Calculated properties

the aqueous cleavage of the Si-O bond of Si(OH)2F-OSiH3 (a cluster model of SiO2) by water, 1 further explicit water, in pure water, associative path | ωB97M-V/C-PCM//B3LYP-D4 (remark: this method missed its lab check; the change with temperature is unreliable) | log10 of the Eyring rate constant per bond (s⁻¹) in pure water at 80 °C -1.4 | log10 of the Eyring rate constant per bond (s⁻¹) in pure water at 160 °C -0.4
attack of HF2⁻ on Si(CH2CH2CF3)(CH3)2-OSiH3 (a cluster representing a silylated oxide or low-κ dielectric film) that breaks the Si–O bond in water, 3 further explicit waters, etchant at 1 mol/L, associative path | ωB97M-V/C-PCM//B3LYP-D4 (remark: this method missed its lab check; the change with temperature is unreliable) | lg(k/s⁻¹) per bond from Eyring theory at 80 °C and c(etchant) = 1 mol/L -2.1
attack of aqueous F⁻, accompanied by NH4⁺, on SiCN (modeled by the Si(CH2SiH3)(OH)2-NHSiH3 cluster) with rupture of the Si–N bond, 3 further explicit waters, etchant at 1 mol/L, its parts already together, associative path | r2SCAN-D4/SMD//B3LYP-D4 (remark: this method missed its lab check; the change with temperature is unreliable; ωB97M-V's Si-N barriers are far below those from measured etch rates) | log10(k_Eyring/s⁻¹) per bond at 80 °C with 1 mol/L pre-associated etchant 4.0
aqueous SiF3-SiH3 + H3O⁺ reaction (acid hydrolysis of the Si–Si bond in a cluster model of silicon), 3 further explicit waters, etchant at 1 mol/L, associative path | DLPNO-CCSD(T)/CBS//B3LYP-D4 plus ωB97M-V/SMD solvation (remark: this method missed its lab check; the change with temperature is unreliable; probably too high, as the hydronium must stay beside the bond) | lg(k/s⁻¹) per bond from Eyring theory at 80 °C and c(etchant) = 1 mol/L -16.2 | lg(k/s⁻¹) per bond from Eyring theory at 160 °C and c(etchant) = 1 mol/L -12.8
aqueous-phase hydrolysis of the Sn-O linkage by water in the Sn(OH)3-OSn(OH)3 cluster representing SnO2, 3 further explicit waters, in pure water, hydrolysis | PBE0-D3(BJ)/SMD//B3LYP-D4 (remark: this method missed its lab check; the change with temperature is unreliable; the metal has fewer neighbors than in many solids, so may react far more easily than its film; the metal may hold too few waters; ωB97M-V's barriers on metals are below measured ones; forms with a further bridge, which can be much lower, were left out) | log10 of the Eyring rate constant per bond (s⁻¹) in pure water at 80 °C 6.2 | log10 of the Eyring rate constant per bond (s⁻¹) in pure water at 160 °C 7.3
Zr–O bond cleavage in Zr(OH)3-OZr(OH)3 (ZrO2 cluster model) by HF2⁻ and NH4⁺ in aqueous solution, 3 further explicit waters, etchant at 1 mol/L, its parts already together, a path on which the metal first binds the new group | ωB97M-V/C-PCM//B3LYP-D4 (remark: this method missed its lab check; the change with temperature is unreliable; the metal has fewer neighbors than in many solids, so may react far more easily than its film; the metal may hold too few waters; ωB97M-V's barriers on metals are below measured ones; forms with a further bridge, which can be much lower, were left out) | log10(k_Eyring/s⁻¹) per bond at 80 °C with 1 mol/L pre-associated etchant 3.6
the aqueous cleavage of the Si-Si bond of Si(OH)3-Si(SiH3)3 (a cluster model of silicon) by OH⁻, 3 further explicit waters, etchant at 1 mol/L, associative path | ωB97M-V/C-PCM//B3LYP-D4 (remark: this method missed its lab check; the change with temperature is unreliable) | lg(k/s⁻¹) per bond from Eyring theory at 80 °C and c(etchant) = 1 mol/L 5.4
aqueous oxidation of the Si-H bond of SiH(GeH3)2-H (a SiGe cluster model) by peracetic acid with HF, 3 further explicit waters, etchant at 1 mol/L, its parts already together, one-step oxidation | LC-ωPBE-D3(BJ)/SMD//B3LYP-D4 (remark: this method missed its lab check; the change with temperature is unreliable) | log10(k_Eyring/s⁻¹) per bond at 80 °C with 1 mol/L pre-associated etchant -12.0
cleavage of Si-O in Si(CH2CH2CF3)(OH)2-OSiH3 by the HF/H3O⁺ pair in water, Si(CH2CH2CF3)(OH)2-OSiH3 being a cluster model of either a low-k film or a silane monolayer, 3 further explicit waters, etchant at 1 mol/L, its parts already together, associative path | r2SCAN-D4/SMD//B3LYP-D4 (remark: this method missed its lab check; the change with temperature is unreliable) | log10(k_Eyring/s⁻¹) per bond at 80 °C with 1 mol/L pre-associated etchant 1.0
aqueous oxidation of the Si-Si bond of Si(AsH2)(SiH3)(OH)-SiH3 (a cluster model of silicon with arsenic) by H2O2, 3 further explicit waters, etchant at 1 mol/L, multistep oxidation | r2SCAN-D4/SMD//B3LYP-D4 (remark: this method missed its lab check) | lg(k/s⁻¹) per bond from Eyring theory at 25 °C and c(etchant) = 1 mol/L 1.2
Si(OH)F2-NHSiH3 + HO2⁻ (O-O intact) in aqueous solution, Si-N bond cleavage (silicon nitride cluster model), 3 further explicit waters, etchant at 1 mol/L, associative path | PBE0-D3(BJ)/SMD//B3LYP-D4 (remark: this method missed its lab check; the change with temperature is unreliable; a deeper minimum may come first, from which it would be higher; ωB97M-V's Si-N barriers are far below those from measured etch rates) | lg(k/s⁻¹) per bond from Eyring theory at 80 °C and c(etchant) = 1 mol/L 6.0
the aqueous cleavage of the Si-Br bond of Si(SiH3)3-Br (a cluster model of silicon after a halogen's etch) by acid hydrolysis with H3O⁺, 2 further explicit waters, etchant at 1 mol/L, associative path | PBE0-D3(BJ)/SMD//B3LYP-D4 (remark: this method missed its lab check; the change with temperature is unreliable; rough, as its top isn't a saddle; probably too high, as the hydronium must stay beside the bond) | lg(k/s⁻¹) per bond from Eyring theory at 80 °C and c(etchant) = 1 mol/L -0.6 | lg(k/s⁻¹) per bond from Eyring theory at 160 °C and c(etchant) = 1 mol/L 0.3
Hf–N bond-breaking reaction of Hf(OH)3-NHHf(OH)3 (a cluster representing an oxidized hafnium nitride surface) with F⁻ in water, 3 further explicit waters, etchant at 1 mol/L, a path on which the metal first binds the new group | PBE0-D3(BJ)/SMD//B3LYP-D4 (remark: this method missed its lab check; the change with temperature is unreliable; the metal has fewer neighbors than in many solids, so may react far more easily than its film; the metal may hold too few waters; ωB97M-V's barriers on metals are below measured ones; forms with a further bridge, which can be much lower, were left out) | lg(k/s⁻¹) per bond from Eyring theory at 80 °C and c(etchant) = 1 mol/L 4.4
H3PO4-assisted hydrolysis of the Ge–Si bond in the SiGe cluster model GeH3-SiH3 in aqueous solution, 3 further explicit waters, etchant at 1 mol/L, direct path with no adduct | PBE0-D3(BJ)/SMD//B3LYP-D4 (remark: this method missed its lab check; the change with temperature is unreliable; ωB97M-V's barriers for Ge and SiGe are far above those from measured etch rates) | lg(k/s⁻¹) per bond from Eyring theory at 80 °C and c(etchant) = 1 mol/L -15.9 | lg(k/s⁻¹) per bond from Eyring theory at 160 °C and c(etchant) = 1 mol/L -12.1
aqueous Si-N bond-breaking etch reaction between two HF molecules and the Si(NHSiH3)(NH2)2-NHSiH3 cluster model of SiN_x, 3 further explicit waters, etchant at 1 mol/L, its parts already together, associative path | LC-ωPBE-D3(BJ)/SMD//B3LYP-D4 (remark: this method missed its lab check; the change with temperature is unreliable; probably overstates the barrier, as another protonated group would leave first; ωB97M-V's Si-N barriers are far below those from measured etch rates) | log10(k_Eyring/s⁻¹) per bond at 80 °C with 1 mol/L pre-associated etchant 5.1
aqueous cleavage of the Si-Si bond of Si(NH2)3-SiH3 (a cluster model of silicon-rich nitride) by F⁻, 3 further explicit waters, etchant at 1 mol/L, associative path | DLPNO-CCSD(T)/CBS//B3LYP-D4 plus ωB97M-V/SMD solvation (remark: this method missed its lab check; the change with temperature is unreliable) | lg(k/s⁻¹) per bond from Eyring theory at 80 °C and c(etchant) = 1 mol/L 1.3
F⁻-induced cleavage of the Si-C bond of SiF3-CH2OH in water (cluster model of an as-deposited or plasma-treated low-k film), 3 further explicit waters, etchant at 1 mol/L, associative path | r2SCAN-D4/SMD//B3LYP-D4 (remark: this method missed its lab check; the change with temperature is unreliable) | lg(k/s⁻¹) per bond from Eyring theory at 80 °C and c(etchant) = 1 mol/L -3.6
H3PO4 attack on an InCl2(H2O)-OIn(OH)2(H2O) cluster representing In2O3 with In–O bond rupture in aqueous medium, 3 further explicit waters, etchant at 1 mol/L, a path on which the metal first binds the new group | PBE0-D3(BJ)/SMD//B3LYP-D4 (remark: this method missed its lab check; the change with temperature is unreliable; the metal has fewer neighbors than in many solids, so may react far more easily than its film; the metal may hold too few waters; ωB97M-V's barriers on metals are below measured ones; forms with a further bridge, which can be much lower, were left out) | lg(k/s⁻¹) per bond from Eyring theory at 80 °C and c(etchant) = 1 mol/L 9.2 | lg(k/s⁻¹) per bond from Eyring theory at 160 °C and c(etchant) = 1 mol/L 9.8
aqueous-phase H2O2 oxidation of the Si-H bond in SiH2(OH)-H, 3 further explicit waters, etchant at 1 mol/L, multistep oxidation | PBE0-D3(BJ)/SMD//B3LYP-D4 (remark: this method missed its lab check; the change with temperature is unreliable) | lg(k/s⁻¹) per bond from Eyring theory at 80 °C and c(etchant) = 1 mol/L -3.0
aqueous cleavage of the Si-Ge bond of SiH2-Ge on an edge of a ten-atom cage cut from silicon and capped with H, as on a (100) face, with Si elsewhere (a cluster model of SiGe) by HF, 3 further explicit waters, etchant at 1 mol/L, associative path | PBE0-D3(BJ)/SMD//B3LYP-D4 (remark: this method missed its lab check; the change with temperature is unreliable; rough, as its top isn't a saddle; ωB97M-V's barriers for Ge and SiGe are far above those from measured etch rates) | lg(k/s⁻¹) per bond from Eyring theory at 80 °C and c(etchant) = 1 mol/L -3.8
the aqueous oxidation of the Ge-Si bond of GeH(SiH3)F-SiH3 (a cluster model of SiGe) by HO2⁻, 3 further explicit waters, etchant at 1 mol/L, multistep oxidation | r2SCAN-D4/SMD//B3LYP-D4 (remark: this method missed its lab check; the change with temperature is unreliable; ωB97M-V's barriers for Ge and SiGe are far above those from measured etch rates) | lg(k/s⁻¹) per bond from Eyring theory at 80 °C and c(etchant) = 1 mol/L 8.2
breaking of the Si-Si bond in Si(OH)3-SiH2PH2 by OH⁻ in water (P-doped silicon modelled as a cluster), 3 further explicit waters, etchant at 1 mol/L, associative path | r2SCAN-D4/SMD//B3LYP-D4 (remark: this method missed its lab check; the change with temperature is unreliable) | lg(k/s⁻¹) per bond from Eyring theory at 80 °C and c(etchant) = 1 mol/L 4.4
HF attack on a WO2(OH)-OWO2OH cluster representing WO3 with W–O bond rupture in aqueous medium, no further explicit waters, etchant at 1 mol/L, a path on which the metal first binds the new group | ωB97M-V/C-PCM//B3LYP-D4 (remark: this method missed its lab check; the change with temperature is unreliable; the metal has fewer neighbors than in many solids, so may react far more easily than its film; the metal may hold too few waters; ωB97M-V's barriers on metals are below measured ones; forms with a further bridge, which can be much lower, were left out) | lg(k/s⁻¹) per bond from Eyring theory at 80 °C and c(etchant) = 1 mol/L 5.2
Si–O bond cleavage in Si(OSiH3)3-OSiH3 (a cluster model of SiO2) by H3PO4 together with H3O⁺ in aqueous solution, 3 further explicit waters, etchant at 1 mol/L, its parts already together, associative path | LC-ωPBE-D3(BJ)/SMD//B3LYP-D4 (remark: this method missed its lab check; the change with temperature is unreliable) | log10(k_Eyring/s⁻¹) per bond at 80 °C with 1 mol/L pre-associated etchant -0.3 | log10(k_Eyring/s⁻¹) per bond at 160 °C with 1 mol/L pre-associated etchant 0.0